ordered Sn0.5Ge0.5C7 [Imm2]
functional: GFN1-xTB (tight binding)
atomic volume: 7.5 Å^3/atom

MgSc2O4 [Fd-3m]
functional: MACE-MPA-0 (machine-learned potential)
atomic volume: 12.2 Å^3/atom